Computed values

AlN(10-10) passivated with one NH2 group per top-layer Al and one H atom per top-layer N, reaction N-H* + ZrCl4 → N-ZrCl3* + HCl (first ligand exchange), calculated in a cell of 0.93 square nanometers by r2SCAN+rVV10 (remark: other bonds change too) => length of the new Zr-N bond in the product 1.96 Å